DFT results

Compound	Space group	Case	Functional	Remark	Result
monoclinic HfO2	P21/c	Si on Hf's site next to interstitial F, charge -1, C1 symmetry, local vibrational mode: the 4th highest of 4	DFT-r2SCAN	-	squared amplitude of the normalised mass-weighted eigenvector on one O atom at a distance of 1.63 Å from the defect Si 0.62; mode kinetic energy fraction on the defect Si 0.14; proportion of the vibrational mode's kinetic energy carried by an O neighbour 1.60 Å away from the Si of the defect (greater share of 2 such neighbours) 0.10; mode kinetic energy fraction on the defect F 0.07; fractional contribution to the mode's kinetic energy from the smaller contributor of 2 oxygen atoms 1.60 Å from the defect's silicon 0.05
InGaZnO4 (amorphous)	-	In atom (bonded to 6 O; 3.78 Å from the defect) at interstitial H (charge -1; as H on metal; nearest metals Ga at 1.6 Å, Ga at 2.1 Å, Zn at 3.3 Å, In at 3.3 Å and Ga at 3.3 Å)	HSE06 on r2SCAN geometries	such values missed their lab check, which had only other elements; a learned potential made the glass; usually not the lowest form at this charge	¹¹⁵In nuclear quadrupole coupling constant (C_Q) 313 MHz
clean RuAl(110)	-	In atom (in ClIn; bonded to Cl, and to 2 Ru of the surface) of reacted InCl3 (split into ClIn (on Ru) and 2 × Cl (on Al and Ru)), surface concentration Γ = 1.00 nm⁻²	r2SCAN+rVV10	other products may be lower	length of the In–Cl bond 2.56 Å; length of the shortest bond from indium to surface ruthenium 2.59 Å; maximum In–Ru bond distance to the substrate 3.24 Å; height above the topmost non-hydrogen atom of the adsorbate-free surface 2.4 Å
clean AlN(10-10)	-	intact adsorbed CO, surface concentration Γ = 1.08 nm⁻²	r2SCAN on r2SCAN+rVV10 geometries	-	vacuum level (VL) shift due to the adsorbate, referenced to the adsorbate-free surface -0.11 eV
a-SiO2 slab with 4.1 surface OH per nm²	-	tetrakis(dimethylamido)zirconium adsorbed on a full inhibitor layer of bis(dimethylamino)dimethylsilane (bound by SiMe2(NMe2)2 + H* → SiC4H12N* + C2H7N; 2.1 per nm²), less one molecule per cell,, 1.45 nm² surface unit cell	transition-state theory on ωB97M-V//r2SCAN+rVV10	not checked against measurements; one patch of a glass that a learned potential made; the reference layer relaxed to a lower form; the slab has a lower form; with estimated vibrations	Arrhenius desorption activation energy of the intact molecule at 250 °C 0.78 eV; log10(k_des/s⁻¹) for molecular desorption at 150 °C 9.6; log10(k_des/s⁻¹) for molecular desorption at 250 °C 11.4; log10(k_des/s⁻¹) for molecular desorption at 350 °C 12.6
4H-silicon carbide	-	Ni atom occupying a C lattice site (NiC), at the 2a Wyckoff position with 4 Si nearest neighbours, average distance 1.89 Å	DFT-HSE06	less sure for a partly filled d or f shell; a charge may not be stable; the host's gap may be too narrow; this method missed its lab check	(-1/-2) level relative to the valence band maximum 3.12 eV; (-1/-2) level's depth below the conduction band minimum 0.02 eV
aqueous [SnF(OH)4(H2O)]⁻	-	octahedral, singlet	ωB97M-V/SMD//B3LYP-D4 with 12 explicit outer waters	-	total charge on the outer waters from IAO population analysis -0.34 e
a-Al2O3 slab with 7.2 surface OH per nm²	-	reaction [C6H13S]* + MoO2Cl2 → Cl* + [C6H13S]MoO2Cl at a full inhibitor layer of hexanethiol (bound by HexSH + OH* → C6H13S* + H2O; 4.5 per nm²), 1.11 nm² surface unit cell	ωB97M-V//r2SCAN+rVV10	not checked against measurements; one patch of a glass that a learned potential made; the separated products may be too high; the slab has a lower form	overall energy change of reaction from isolated reactants to isolated products 0.38 eV
gas-phase EI fragmentation RuOI + e⁻ → [RuO]⁺ + I + 2e⁻	-	-	CCSD(T)//ωB97X-D3(BJ)	not checked against measurements; some of this molecule's thresholds have a large triples correction; includes a large, rough spin-orbit shift; a ground state's spin is unsure; spin-contaminated	0 K thermochemical limit for the reaction 11.04 eV
TiCl4 on Ru(0001) bearing a (2×2) quarter layer of O at hcp sites	-	molecularly adsorbed at 0.99 per nm²	rev-vdW-DF2	partly dissociated, with a bond stretched by over 18%; at best metastable, as a reacted form is lower in r2SCAN+rVV10; a bond of the surface opens	shortest adsorbate–surface Ti–O distance 1.72 Å
SiH2I2 adsorbed on an amorphous Si3N4 surface carrying 4.3 NH2 and 4.3 NH groups per nm²	-	molecularly adsorbed at 0.86 per nm²	r2SCAN+rVV10	partly dissociated, with a bond stretched by over 18%; one small patch, and a learned potential made the glass; the surface is metastable, as it has a lower form	shortest adsorbate–surface Si–N distance 1.88 Å; N-H(surf)···I hydrogen bond length (shortest, H···I) 2.70 Å; largest I-Si bond length change upon adsorption 0.508 Å; largest Si-H bond length change upon adsorption -0.006 Å
heavily germanium-doped GaN (P63mc, 2.78% of the nitrogen replaced, 1.2×10²¹ dopant atoms/cm³)	-	periodically doped with neutral impurities, r2SCAN cell parameters from before doping, excluding SOC	DFT-r2SCAN	not checked against measurements; the valence band edge is ill-defined	calculated mean energy of the lowest majority-spin impurity band in the gap (above the valence band edge) 0.48 eV; calculated bottom of the lowest majority-spin impurity band in the gap (above the valence band edge) 0.25 eV; calculated top of the lowest majority-spin impurity band in the gap (above the valence band edge) 0.67 eV; electron filling of the lowest-lying majority-spin impurity band within the bandgap 100 %; share on Ge of the lowest majority-spin impurity band in the gap 30 %; share on Ge's neighbors of the lowest majority-spin impurity band in the gap 26 %
tetragonal CuAl2 (copper dialuminide)	I4/mcm, no. 140	Ge atom occupying an Al lattice site (GeAl)	r2SCAN + defect scattering theory	not checked against measurements	direction-averaged residual resistivity per atomic percent in the dilute limit 1.96 μΩ cm per at.%; a-axis residual resistivity per atomic percent in the dilute limit 2.02 μΩ cm per at.%; c-axis residual resistivity per atomic percent in the dilute limit 1.84 μΩ cm per at.%
cubic MgO (magnesium oxide)	Fm-3m, no. 225	pure shear stress on the (111) plane in the [1-10] direction	DFT-r2SCAN	-	small-strain shear modulus 124 GPa
hexagonal gallium nitride	-	Ru interstitial (Ru_i), total magnetic moment 1 μB for q = +1 and 0 μB for q = 0, metastable configuration at q = 0	DFT-HSE06	one charge is never the lowest (negative U); one charge would lose its carrier to a band	mass-weighted atomic displacement between the relaxed +1 and 0 charge states 6.32 amu^½ Å; largest shift in atomic position between the relaxed +1 and 0 charge states 0.44 Å
amorphous In-Ga-Zn oxide (In:Ga:Zn = 3:1:1)	-	Zn atom (bonded to 4 O; 3.91 Å from the defect) at an O vacancy (charge 0; the missing O was bonded to 2 In and 1 Zn; nearest metals In at 2.0 Å, Zn at 2.1 Å, In at 2.6 Å, In at 2.7 Å and Ga at 3.4 Å)	HSE06 on r2SCAN geometries	such values missed their lab check; a learned potential made the glass; it may ionize in a larger cell	C_Q(⁶⁷Zn) 16.5 MHz
silicon-I	-	Fe–Ga complex (Fe_i–Ga_Si), charge +1, spin 2, about Cs symmetry, nucleus: Ga with 4 Si at 2.34 to 2.49 Å and 1 Fe at 2.43 Å, part of the defect, 2.43 Å from the atom with the most spin	DD-PBE0 on HSE06 geometries	the isotropic part lacks core polarization	isotropic hyperfine parameter a(⁶⁹Ga) -14.7 MHz; ⁶⁹Ga anisotropic hyperfine parameter b (A∥ = a + 2b) -4.96 MHz
tetragonal PdLiH	P4/mmm, no. 123	r2SCAN-optimized geometry	DFT-PBEsol	-	mean Fermi velocity v_F 9.84 ×10⁵ m/s
clean Mo(110)	-	tricarbonyl(trimethylenemethane)ruthenium adsorbed on a full inhibitor layer of (dimethylamino)trimethylsilane (bound by SiMe3(NMe2) → SiC5H14N* + ½ H2; 2.0 per nm²), less one molecule per cell,, 1.54 nm² slab cell, gas phase at 10 Pa	transition-state theory on r2SCAN+rVV10	not checked against measurements; the adsorbed molecule has taken so much charge that it has all but reacted; with estimated vibrations	log10 of the equilibrium fractional coverage by the intact molecule at 250 °C, ignoring reactions 0.0
oxygen vacancy (V_O) in amorphous indium zinc oxide with In:Zn = 1:3	-	153-atom cell, configuration 2	DFT-HSE06	a learned potential made the glass; not checked against measurements; the RPA puts such levels lower in energy	E_CBM − ε(+2/0), each charge state in its own ground-state site -0.55 eV
amorphous In-Ga mixed oxide with a molar In-to-Ga ratio of 3:1	-	In atom (bonded to 5 O; 2.83 Å from the defect) at an O vacancy (charge 0; the missing O was bonded to 3 In; nearest metals In at 1.8 Å, In at 2.2 Å, In at 2.3 Å, In at 2.8 Å and Ga at 3.8 Å)	DFT-r2SCAN	not checked against measurements; a learned potential made the glass; with the core hole its sign may differ	In 1s binding energy shift without final-state effects, relative to the In average in the defect-free film 0.07 eV; initial-state chemical shift of the In 1s XPS binding energy from the same atom's defect-free value 0.07 eV
gas-phase dissociation of the weakly bound complex C2H5Br⁻ into C2H5 and Br⁻	-	parent molecule: bromoethane	ωB97M-V//ωB97X-D3(BJ)	not checked against measurements	dissociation energy at 0 K 0.18 eV
the reaction Ir(EtCp)(CO)* → Ir(CO)* + (EtCp)* on Ir(111)	-	-	RPBE//rev-vdW-DF2	-	reaction barrier measured from the adsorbed reactant 1.19 eV
clean W(110)	-	surface W atom (bonded to 10 W, and to 2 C of the adsorbate; 0.1 Å above the adsorbate-free surface's top heavy atom; one of 2 alike) beside intact adsorbed benzene, surface concentration Γ = 0.88 nm⁻²	r2SCAN on r2SCAN+rVV10 geometries	-	Q_Bader of W (ground state) 0.32 e; net Bader charge of the core-ionized tungsten atom, core-hole charge included -0.28 e
gas-phase Al(CH3)2Cl + AlH3 ligand-exchange product complex before dissociation into AlH(CH3)2 and AlH2Cl	-	spin multiplicity 1	ωB97X-D3(BJ)	-	relative entropy at 298 K and 1 bar (vs. separated reactants) -154.8 J/(mol K); r(Al–Al) for the extra bond between the two reactant fragments 2.58 Å; aluminum–aluminum Mayer bond order for the additional bond joining the two reactants 0.34; length of the additional Al-H bond between the two reactants 1.77 Å; Al-H Mayer bond order (extra bond between the reactants) 0.42; total Hirshfeld charge of the reactant 1 fragment -0.06 e
fragmentation of adsorbed SiCl2OCH3 into CH3O and SiCl2 adspecies on Si-terminated TaSi2(10-12)	-	-	harmonic transition-state theory on r2SCAN+rVV10//rev-vdW-DF2	the same calculation in rev-vdW-DF2 missed its lab check on barriers	log10 of the rate constant of the forward reaction in s⁻¹ at 200 °C 7.9; log10 of the rate constant of the forward reaction in s⁻¹ at 300 °C 8.8; log10 of the rate constant of the forward reaction in s⁻¹ at 400 °C 9.5; 300 °C reverse rate constant per site at unit coverages, log10(k/s⁻¹) 11.2
gas-phase reaction e + CoCl3 → CoCl2 + Cl⁺ + 2e	-	-	B2GP-PLYP-D3(BJ)//ωB97X-D3(BJ)	not checked against measurements	0 K thermochemical limit for the reaction 14.53 eV
CH3CH2CH2CH(a) → CH3CH2CH2C(a) + H(a) on the Si-terminated (111) face of CoSi2	-	-	r2SCAN+rVV10//rev-vdW-DF2	the same calculation in rev-vdW-DF2 missed its lab check	reaction barrier measured from the adsorbed reactant 1.35 eV
gaseous B(CF3)	-	name: (trifluoromethyl)boron	binary-encounter-Bethe (BEB) theory on Hartree-Fock orbitals with an ωB97M-V threshold	not checked against measurements	total electron-impact ionization cross section at 100 eV 5.94 Å²; total electron-impact ionization cross section at 200 eV 5.35 Å²; total electron-impact ionization cross section at 500 eV 3.50 Å²; total electron-impact ionization cross section at 1000 eV 2.23 Å²
zincblende aluminum arsenide	-	Nb atom occupying an Al lattice site (NbAl)	DFT-r2SCAN	-	Q_Bader(Nb), q = +2 1.49 e; Q_Bader(Nb), q = +1 1.38 e; Q_Bader(Nb), q = 0 1.23 e
gas-phase ion-pair formation e⁻ + SbHMe → SbMe⁺ + H⁻ + e⁻	-	-	CCSD(T)//ωB97X-D3(BJ)	not checked against measurements	0 K thermochemical limit for the reaction 9.82 eV
the gas-phase reaction MoO2Cl2 + H2 → MoO2HCl + HCl	-	-	transition-state theory on CCSD(T)//PBE0-D3(BJ)	not checked against measurements	log10 of the pseudo-first-order rate coefficient (s⁻¹) at 200 °C under 100 Pa of the co-reactant -11.9; log10 of the pseudo-first-order rate coefficient (s⁻¹) at 300 °C under 100 Pa of the co-reactant -9.1; log10 of the pseudo-first-order rate coefficient (s⁻¹) at 400 °C under 100 Pa of the co-reactant -7.1